DFT results

When monoclinic VAu4 (C2/m, no. 12) is calculated with optB86b-vdW, the net magnetization is 0.00 μB/atom. Experimentally, VAu4 (phase not stated) has a saturation moment per atom of 0.166 μB (4.2 K, at 44 kOe, ordered by annealing under compression).